Computed values

When Zn3O (space group P-6m2) is calculated with DFT-r2SCAN, the formation energy per atom is -0.54 eV/atom.
When Fe3Ni2Si3 (space group P6_3/mcm) is calculated with DFT-PBEsol, the formation energy per atom is -0.47 eV/atom.